At the r²SCAN level, O_i in an m-HfO2(001) stack with TaC(001) electrodes on both sides (3.9 Å inside the electrode from interface 2, 7.5×10¹³ per cm²) (remark: one site in one model) shows a length of the O atom's shortest bond, to C of 1.38 Å and a Bader charge of the O atom of -1.32 e.